First-principles data

According to DFT-r2SCAN, Sn4CuPd3La2 in P-4m2 has a dNN(Pd–Sn) of 2.63 Å, a dNN(Cu–Sn) of 2.65 Å and a dNN(La–Sn) of 3.45 Å.
According to DFT-r2SCAN, Ga2Pt2Pd7 in Imm2 has a product of resistivity and electron mean free path along the least favourable axis of 22.0 ×10⁻¹⁶ Ω m².
At the DFT-r2SCAN level, Nb2PtAu in Cmmm shows a density of states at the Fermi energy including spin-orbit interaction of 0.54 per eV per atom.
At the DFT-r2SCAN level, Pd2MgLaP2 in P-3m1 shows a shear modulus G of 29.6 GPa, a Young modulus of 80.6 GPa, a Poisson's ratio ν of 0.36, a D_calc of 6.57 g/cm3, a K of 81.7 GPa and an A^U of 4.8.
At the DFT-r2SCAN level, Zn2Pt3Ti in P-3m1 shows a product of resistivity and electron mean free path along the least favourable axis of 15.8 ×10⁻¹⁶ Ω m².
According to DFT-r2SCAN, HfY3Li3S8 in R-3m has an ab-plane hole mass of 2.4 m_0 and a c-axis hole effective mass of 0.51 m_0.
According to r2SCAN+rVV10, C7H13CoN6 in P2_1/m has a dNN(N–H) of 1.02 Å, a dNN(C–H) of 1.09 Å, a dNN(C–N) of 1.16 Å and a dNN(Co–C) of 1.85 Å.
At the DFT-r2SCAN level, LaNbO6Te in P-1 shows a splitting of the top two valence bands of 0.06 eV.
According to DFT-r2SCAN, ThCaNa2F8 in I-4m2 has a magnitude of the Th quadrupole coupling constant of 334 MHz, a highest ν_NQR(Th) of 100 MHz, a Vzz at the F nucleus of 1.88 ×10²¹ V/m² and an asymmetry parameter of the electric field gradient at F of 0.44.
At the r2SCAN+rVV10 level, C11H12Cl4CuN2 in C2/c shows a number of 2p electrons per carbon atom in filled states of 2.7, a centre of gravity of the occupied C 2p states with respect to the top of the valence band of -5.52 eV, a number of 3p electrons per chlorine atom in filled states of 5.6 and a centre of gravity of the occupied Cl 3p states with respect to the top of the valence band of -1.52 eV.
At the DFT-r2SCAN level, RbCON4H in P-1 shows a B/G ratio of 2.39, a longitudinal sound velocity vL of 3.37 km/s, a shear wave velocity of 1.75 km/s, an average sound velocity of 1.96 km/s, a characteristic Debye temperature Θ of 242 K and a lower limit of lattice thermal conductivity of 0.66 W/(m K).
According to DFT-r2SCAN, WV3S6 in P6_322 has a magnetic moment per atom of 0.00 Bohr magnetons per atom.